Computed values

[r2SCAN+rVV10] CsCl-type YbIn (100)/body-centered tetragonal In (110) stack: ideal work of separation (W_sep) = 1.82 J/m^2, shortest nearest-neighbour distance across the interface = 3.12 angstrom, junction contact potential = -1.08 eV
[r2SCAN+rVV10] HfO2 (210) (polar orthorhombic hafnia type)/Rh (001) interface (remark: this method failed a lab check: a work of adhesion's change between two substrates): separation work = 1.78 J/m^2, interfacial work of adhesion (bounded above by 2γ of the metal) = 1.78 J/m^2, contact angle = 115 degrees